Computed values

- zinc-blende InP in F-43m, In on P's site, charge -1, spin 1/2, about Cs symmetry, nucleus: In with 4 P at 2.55 to 2.56 Å, 6.51 Å from the atom with the most spin, mean of 2 alike: hybrid DFT (HSE06) (remark: the isotropic part lacks core polarization) isotropic ¹¹⁵In hyperfine coupling a 71.1 MHz, axial ¹¹⁵In hyperfine coupling b (A∥ = a + 2b) 6.85 MHz
- NO adsorbed at Ru(0001) with 1.9 nm⁻² of pre-adsorbed chd, 1.59 nm² cell, chd: 1,3-cyclohexadiene: optB88-vdW//rev-vdW-DF2 (remark: the same calculation in rev-vdW-DF2 missed its lab check on clean surfaces; the clean surface's cell may differ in width) change in adsorption energy from the clean surface (positive if weaker) -0.19 eV
- [VCl5(H2O)]⁻(aq), octahedral, one unpaired electron: ωB97M-V/SMD//B3LYP-D4 with 12 explicit outer waters total intrinsic atomic orbital charge on the outer waters 0.03 e
- unfunctionalized MgO(100), ordered monolayer of the sulfonic acid C18H38O3S (R-SO3H → RSO3* + H*, R = octadecyl, H* on a surface anion), 4.55 molecules per square nanometre, with 2 in the computational cell: rev-vdW-DF2 (remark: this kind of calculation missed its lab check; such changes were mostly too negative) change in work function on coating (the step in the vacuum level, with no band bending) 1.28 eV
- W–O bond cleavage in WO2(OH)-OWO2OH (a cluster model of WO3) by H3PO4 in aqueous solution, pathway with the entering group first bound to the metal, at 1 M etchant with 3 more explicit waters: LC-ωPBE-D3(BJ)/SMD//B3LYP-D4 (remark: this method missed its lab check; includes the metal's uptake of water; the metal may hold too few waters; forms with a further bridge, which can be much lower, were left out) Gibbs energy of the intermediate relative to the separated reactants (with the bond whole and a new group other than water on the metal, 25 °C) -55.6 kJ/mol, Gibbs energy of the second transition state relative to the separated reactants (W-O breaks, 25 °C) -4.7 kJ/mol, Gibbs energy of the product complex relative to the separated reactants (25 °C) -29.3 kJ/mol
- an O vacancy near the interface of amorphous Y2O3 on amorphous SiO2, 1.3 Å into the amorphous Y2O3 from interface 1, total charge 0, reaction: among the atoms of the O vacancy + H2, a step that breaks Y-O, Y-H, Y-O and Y-H and forms Y-H, Y-O, Y-H and Y-H: hybrid DFT (HSE06) (remark: one path at one site in one model; an end point may not be fully relaxed; not checked against measurements) energy of the initial state relative to the neutral site alone and H2 in the gas -1.88 eV
- the aqueous cleavage of the Si-Ge bond of SiH3-GeH3 (a cluster model of SiGe) by HF2⁻ with NH4⁺, 3 further explicit waters, etchant at 1 mol/L, its parts already together, associative path: LC-ωPBE-D3(BJ)/SMD//B3LYP-D4 (remark: this method missed its lab check; the change with temperature is unreliable; rough, as its top isn't a saddle; ωB97M-V's barriers for Ge and SiGe are far above those from measured etch rates) log10 of the Eyring rate per bond in s⁻¹ (80 °C, 1 mol/L of preassociated etchant) -3.5
- (2×1) reconstruction of clean Si(001), band of the As-H stretch of AsH2 bonded to Si (the lower in wavenumber of 2 such; one mode per cell) at the reacting site after the step AsH3(g) → AsH2* + H* (at the two atoms of one dimer (bare Si and bare C)), cell area 2.4 nm²: DFT (PBEsol) (remark: not checked against measurements; the product may have lower forms) infrared intensity (per cell, field normal to the surface) 2.9 km/mol
- hydroxylated w-ZnO(0001) with a bridging OH coverage of 5.6 nm⁻², O atom (in C5H13InNO; bonded to H and In, and to Zn of the surface; accepting an H bond from O) of the adsorbed product of the step O-InMe(dmp)* + H2O → O-In(OH)(dmp)* + CH4 (earlier: InMe2(dmp) binds at O-H and loses Me as CH4; dmp = 3-dimethylaminopropyl), adsorbed at an areal density of 0.92/nm²: r²SCAN ΔSCF on r²SCAN+rVV10 geometries (remark: its lab check passed, but had no case like this; the slab has an unscreened polarization field; the product may have lower forms) final-state (screening) part of the O 1s shift (relative to the substrate's own line) 0.94 eV
- hydroxylated α-Al2O3(0001), with 15.3 bridging OH per nm², O atom (in Cl2OV; bonded to V; accepting an H bond from O) of the adsorbed product of the step O-H* + VOCl3 → O-VOCl2* + HCl, coverage 0.73 per nm²: HSE06 ΔSCF on r²SCAN+rVV10 geometries (remark: its lab check passed, but had no case like this; the product may have lower forms; less sure, as electrons probably drifted into a level that the hole pulls down) core-level O 1s binding energy (from the vacuum level of the adsorbate-free surface, calibrated to one measured line) 535.13 eV, core-level O 1s binding-energy shift (relative to the substrate's own line) 0.97 eV
- fluorinated monoclinic ZrO2(001), with 7.5 bridging F per nm², after replacing 5.6 O per nm² by 2 F each, reaction O(surface) + 2 HF(g) → 2 F(surface) + H2O(g), 1.07 nm² cell: r²SCAN+rVV10 (remark: not checked against measurements) mean reaction energy (from zero up to this coverage) -1.58 eV, mean reaction energy (from 3.7 per nm² up to this coverage) -1.24 eV
- cleavage of SiCH3* into CH3* and Si* on the Al/Cu-terminated (101) surface of θ-phase CuAl2: harmonic transition-state theory on r²SCAN+rVV10//rev-vdW-DF2 (remark: the same calculation in rev-vdW-DF2 missed its lab check on barriers) log10 of the forward rate constant in s⁻¹ (200 °C) 1.7, log10 of the forward rate constant in s⁻¹ (300 °C) 3.5, log10 of the forward rate constant in s⁻¹ (400 °C) 4.8, log10 of the backward rate constant in s⁻¹ (300 °C, per site at unit coverages) 2.8
- amorphous InGaO_x (In/Ga = 2/1), In atom (bonded to 5 O; to 6 O without the defect; 3.56 Å from the defect) at an O vacancy (charge +2; the missing O was bonded to 2 In and 1 Ga; nearest metals In at 2.0 Å, In at 2.1 Å, Ga at 2.4 Å, In at 2.9 Å and Ga at 3.4 Å): HSE06 on r²SCAN geometries (remark: such values missed their lab check, which had only other elements; a learned potential made the glass; includes a lasting rearrangement of the glass) quadrupole coupling C_Q of ¹¹⁵In 289 MHz
- cubic aluminium arsenide (AlAs) in F-43m, substitutional Si on the As site at the Al-core 90° Shockley partial, Burgers vector 1/6⟨112⟩, line along ⟨110⟩, glide plane (111), core structure: glide set, with the double-period reconstruction, one defect per 16.1 Å of line: HSE06 on r²SCAN geometries (remark: the same calculation in r2SCAN missed its lab check in Si; includes the potential of a charged line, which depends on the cell) binding energy to the dislocation (positive if they attract, Fermi level at mid-gap, charge +1 at the core and -1 in the bulk) 0.81 eV, binding energy to the dislocation (positive if they attract, charge -1) 0.07 eV
- diamond-cubic germanium in Fd-3m, C_Ge-In_Ge pair, at the measured lattice, charge -1, C3v symmetry, local vibrational mode: the 2nd highest of 2, mainly a stretch of In-C: RPBE harmonic wavenumber (64-site cell, one k-point) 508 cm-1
- 2H-aluminium nitride, Ga_Al-Li_Al pair, charge 0, spin 1, about Cs symmetry, nucleus: Al with 4 N at 1.87 to 1.92 Å, 1.92 Å from the atom with the most spin: PBEsol on HSE06 geometries quadrupole coupling eQVzz/h of ²⁷Al 5.04 MHz, net spin on the atom (in its Voronoi cell) 0.002 electrons